Calculated properties

When the reaction Hf* + 4 F* + 2 PMe3(g) → Hf vacancy + HfF4(PMe3)2(g) at a top Hf atom (originally bonded to 6 F; already out on the surface, 6.3 Å from its lattice site) on F-terminated m-HfO2(-111) (18.3 F nm⁻²) (with surface reconstruction, 1.31 nm² surface cell) is calculated with RPBE//r2SCAN+rVV10 (remark: not checked against measurements; the surface has many rebuilt forms, and lower ones may exist; the surface is metastable, as it has a lower form), the overall reaction energy per atom removed is 0.15 eV. When the etch reaction LaCl3(s) + Htfac(g) → LaCl2(tfac)(g) + HCl(g) (tfac = trifluoroacetylacetonate) of bulk LaCl3 crystal (space group P63/m) is calculated with rev-vdW-DF2//r2SCAN+rVV10 (remark: only r2SCAN+rVV10 has a lab check's verdict), the overall reaction energy per atom removed is 2.65 eV. When the etch reaction GaF3(s) + THF(g) → GaF3(THF)(g) of bulk GaF3 crystal (space group R-3c) is calculated with HSE06-D3(BJ)//r2SCAN+rVV10 (remark: only r2SCAN+rVV10 has a lab check's verdict), the overall reaction energy per atom removed is 1.16 eV. When the reaction La* + 3 HCl(g) + 2 pyridine(g) → La vacancy holding 3 H + LaCl3(py)2(g) (py = pyridine) at a top La atom (originally bonded to 6 O) on clean h-La2O3(0001) (in-plane supercell area: 1.20 nm2) is calculated with ωB97M-V//r2SCAN+rVV10 (remark: not checked against measurements), the overall reaction energy per atom removed is -3.47 eV. We ran HSE06-D3(BJ)//r2SCAN+rVV10 on the etch reaction ScF3(s) + 3 Htfac(g) → Sc(tfac)3(g) + 3 HF(g) (tfac = trifluoroacetylacetonate) of bulk ScF3 crystal (space group Pm-3m) (remark: only r2SCAN+rVV10 has a lab check's verdict) and found that its overall reaction energy per atom removed is 2.21 eV. We ran r2SCAN+rVV10 on the etch reaction SnF4(s) + CH3COOH(g) → SnF3(CH3COO)(g) + HF(g) of bulk SnF4 crystal (space group I4/mmm) and found that its overall reaction energy per atom removed is 1.77 eV. We ran r2SCAN+rVV10 on the reaction Hf* + 4 F* + 3 Hacac(g) → Hf vacancy + HfF(acac)3(g) + 3 HF(g) at a top Hf atom (originally bonded to 6 F) on (-111) HfF4 surface (in-plane supercell area: 1.78 nm2) (remark: this method missed its lab check on which materials etch) and found that its overall reaction energy per atom removed is 2.65 eV. When the reaction Zr* + 4 F* + H2(g) → Zr vacancy + ZrHF3(g) + HF(g) at a top Zr atom (originally bonded to 6 F) on glassy ZrF4 (in-plane supercell area: 1.39 nm2) is calculated with ωB97M-V//r2SCAN+rVV10 (remark: r2SCAN+rVV10 missed its lab check on which materials etch; one site of one small amorphous model), the overall reaction energy per atom removed is 5.09 eV. When the reaction Al* + 3 F* + 2 CF3COOH(g) → Al vacancy + AlF(CF3COO)2(g) + 2 HF(g) at a top Al atom (originally bonded to 6 F) on 6-fold site of α-AlF3(01-12) (in-plane supercell area: 1.92 nm2) is calculated with HSE06-D3(BJ)//r2SCAN+rVV10 (remark: r2SCAN+rVV10 missed its lab check on which materials etch), the overall reaction energy per atom removed is 5.23 eV.